Q: What does r2SCAN meta-GGA give for Ba3Mg2PuO9 (barium magnesium plutonium oxide) (P-3m1)?
A: The abs(m_spin) on Pu (SOC) is 1.07 μ_B and the net spin magnetic moment including spin–orbit interaction is 1.00 μB per formula unit.

Task: estimate the r²SCAN+U result for CsUCl4 (C2/c).
Answer: magnetic moment on the uranium atom 2.63 μ_B

Q: What does r2SCAN meta-GGA give for SrMgH4 (strontium magnesium hydride) (Cmc2_1)?
A: The electric field gradient Vzz at Sr is 5.85 ×10²¹ V/m², the EFG asymmetry (Sr) is 0.28, the magnitude of the Sr quadrupole coupling constant is 43.1 MHz, the max. NQR freq. (Sr) is 7.14 MHz, the electric field gradient Vzz at Mg is 0.91 ×10²¹ V/m² and the EFG asymmetry (Mg) is 0.92.

Task: estimate the r2SCAN meta-GGA result for NaYb(CO3)F2 (Pnma).
Answer: electric field gradient Vzz at F 2.49 ×10²¹ V/m² and EFG asymmetry (F) 0.81

Q: What does r2SCAN meta-GGA give for SrAl3(BO3)4 (R32)?
A: The net spin moment is 0.05 μB per atom.

Task: estimate the r2SCAN meta-GGA result for EuPdGe (europium palladium germanide) (P2_1/c).
Answer: germanium 4s occupation number per atom 1.3, occupied Ge 4s band center relative to the Fermi level -8.85 eV, germanium 4p occupation number per atom 2.8 and occupied Ge 4p band center relative to the Fermi level -2.78 eV

Task: estimate the r²SCAN shifted to the HSE06 gap result for NaLi2LaCl6 (sodium lithium lanthanum chloride) (R3).
Answer: n∞ 1.67, optical permittivity ε_opt 2.79, n at 589 nm 1.69, zero-frequency electronic birefringence Δn(0) 0.012, birefringence (λ = 589 nm) 0.013 and Abbe number 49

Q: What does r2SCAN meta-GGA give for CsRb2SiF7 (P4/mbm)?
A: The energy separation between the two highest valence bands is 0.00 eV.